According to band alignment in G0W0 (on r²SCAN's bands), a (10-10) slab of hexagonal potassium tetrasilicate (K<sub>2</sub>Si<sub>4</sub>O<sub>9</sub>) [No. 176] (remark: a learned potential puts a cut that couldn't be used 0.23 J/m² lower) has an ionisation potential of the most stable crystal face from one-shot GW of 8.61 eV and a one-shot GW electron affinity at the most stable facet of 0.27 eV.
According to r2SCAN, Cu2SiTe3 [Cc] has a bulk modulus K of 58 GPa.
According to HSEsol, orthorhombic Gd<sub>3</sub>KO<sub>2</sub>NI<sub>3</sub> [No. 69] has a formation energy from the elements of -2.4 eV per atom.
According to BEEF-vdW, on RPBE's structures, pyrite-type rhodium diselenide (100) (slab: large) has an E<sub>ads</sub>(O) from BEEF-vdW of 1.86 eV, an OOH adsorption energy (BEEF-vdW) of 3.52 eV and an oxygen adsorption energy minus OOH adsorption energy calculated with the BEEF-vdW functional of -1.66 eV.
According to r2SCAN, orthorhombic dysprosium orthoaluminate (DyAlO<sub>3</sub>) [No. 62] has a volume per atom of 10 Å³/atom.
According to r2SCAN, Ba4Hf4O11(O2) [Immm] has a theoretical density of 8.21 g/cm^3, an energy relative to competing phases of 60 meV per atom and an E<sub>coh</sub> per atom of 6.78 eV per atom.
According to the study of a defect in DD-RSH-CAM (with r²SCAN+rVV10's lattice and size correction), H in an interstitial position in triclinic SbAs<sub>7</sub>O<sub>20</sub> [No. 1] has a H⁺ interstitial formation energy for E<sub>F</sub> at the top of the valence band (DD-RSH-CAM, chemical potential set by H<sub>2</sub> gas) of -3.81 eV.
At the r2SCAN level, tetragonal Al<sub>2</sub>TlPd<sub>2</sub>Ir [No. 129] shows a theoretical density of 10.63 g/cm^3, an energy relative to competing phases of 68 meV per atom, an E<sub>coh</sub> per atom of 4.79 eV per atom and a density of states at the Fermi energy of 0.27 per eV per atom.
According to r2SCAN, a neutral O vacancy in cubic Zr<sub>8</sub>Ba<sub>7</sub>O<sub>24</sub> [No. 221] has a change in net magnetic moment per vacancy of -2.99 Bohr magnetons.
According to PBEsol, cubic Al<sub>2</sub>CuLi (110) [No. 216] has a surface energy σ of 0.8 J/m^2.
According to r²SCAN+rVV10, HfTa2Bi [P4/nmm] has a volume per atom of 22 Å³/atom.
At the r2SCAN level, Ag23Hg(CO4)(AsO4)7 [P1] shows a volume per atom of 14 Å³/atom.
At the r2SCAN level, monoclinic SnHf<sub>7</sub>O<sub>15</sub> [No. 4] shows a theoretical density of 9.59 g/cm^3, an energy relative to competing phases of 45 meV per atom and an E<sub>coh</sub> per atom of 7.48 eV per atom.
At the r²SCAN+U+rVV10 level, triclinic V<sub>2</sub>PdF<sub>12</sub> [No. 2] shows a largest site-resolved magnetic moment of 1.39 Bohr magnetons, a μ<sub>0M</sub> of 0.00 T and an energy advantage of parallel spin alignment over the best alternative arrangement of -1 meV per magnetic atom.
According to r²SCAN+U+rVV10, a (10-11) slab of trigonal nickelous nitrate (Ni(NO<sub>3</sub>)<sub>2</sub>) [No. 154] has a surface energy σ of 0.2 J/m^2.
According to r²SCAN+U, tetragonal FeGaAs<sub>2</sub>O<sub>8</sub> [No. 82] has a formation energy from the elements of -1.6 eV per atom.
At the r2SCAN level, Cu at infinite dilution in D03 Co<sub>3</sub>Fe shows an enthalpy of dissolution per Cu atom of 0.22 eV, a solution energy of Cu at the solubility limit of 0.22 eV, a V(cell with one Cu solute) − V(pristine cell) of -0.2 Å^3 and a change in heat of solution ΔH<sub>sol</sub> on going from the elemental reference to saturation of 0.00 eV.
According to HSE06, cristobalite-type BAsO4 [I-4] has a HSE06 minimum same-k energy spacing from the lowest conduction band to the next near the conduction band minimum (up to 5 eV) of 2.88 eV.
At the LDA level, tetragonal CrMoB<sub>2</sub> (114) [No. 109] (spin polarisation off) shows a surface energy σ of 3.6 J/m^2.
According to r2SCAN, hexagonal Fe<sub>6</sub>GeAs [No. 187] has a largest site-resolved magnetic moment of 2.73 Bohr magnetons, a μ<sub>0M</sub> of 1.85 T, an absolute DOS spin polarization at E<sub>F</sub> of 32 % and an energy advantage of parallel spin alignment over the best alternative arrangement of 64 meV per magnetic atom.
At the r2SCAN level, trigonal Tc<sub>3</sub>ReO [No. 164] shows a volume per atom of 14 Å³/atom.
According to r2SCAN, hexagonal Ta<sub>2</sub>TiCN<sub>2</sub> (10-12) [No. 194] has a surface energy σ of 2.6 J/m^2.
According to r2SCAN, RbRuF4 [Amm2] (remark: the magnetic order is undecided) has a largest site-resolved magnetic moment of 0.63 Bohr magnetons, a μ<sub>0M</sub> of 0.04 T and an energy advantage of parallel spin alignment over the best alternative arrangement of -7 meV per magnetic atom.
At the r2SCAN level, NaMoO3 [Pnma] shows a formation energy from the elements of -2.2 eV per atom.